Pb2HgSSe2 (space group Cmc21, No. 36) by optB88-vdW → calculated lowest direct bandgap 1.081 eV
ErAgTe2 (space group P-421m, No. 113), at 2 GPa by r2SCAN → volume 28.3 Å3/atom
NaNbO3 (space group P4mm, No. 99), +5.4% shear strain between [001] and [110] by r2SCAN → electron effective mass 0.52 m_e
SrSnZr2O6 (space group R3, No. 146), at 8 GPa by PET-OMAD-S (machine-learned potential) → volume 13.2 Å3/atom
Ti4Mo3 (space group Cm) by r2SCAN → a 10.04 Å, b-axis lattice constant 3.172 Å, cell parameter along the c axis 7.190 Å, theoretical density 7.038 g/cm³, average nearest-neighbor distance 2.653 Å, interaxial angle β in the conventional cell 98.99 °
orthorhombic MnCoSi (space group Pnma, No. 62), +2% biaxial strain in the (001) plane by optB88-vdW → magnetic moment 1.10 μB/atom
Bi2O2Te (space group I4/mmm, No. 139), +0.5% uniaxial strain along [110] by HSE06 → calculated band gap 0.33 eV
AgCuIn4 (space group C2/m) by HSE06 (remark: doubtful: it includes the strain energy of another functional's geometry) → E_form 0.00 eV per atom